bare Pd(111), surface Pd atom (bonded to H and 9 Pd; level with the adsorbate-free surface's top heavy atom; one of 6 alike) beside reacted SiH3(NiPr2) (split into C6H14NSi (on Pd) and 3 × H (on Pd)), coverage 0.95 per nm² by RPBE ΔSCF on r2SCAN+rVV10 geometries (remark: its lab check passed, but had no case like this; other products may be lower) → Pd 3d5/2 core-level binding energy (CLBE, Fermi-level reference, aligned to one measured peak) 335.09 eV, Pd 3d5/2 binding energy shift relative to the substrate peak 0.00 eV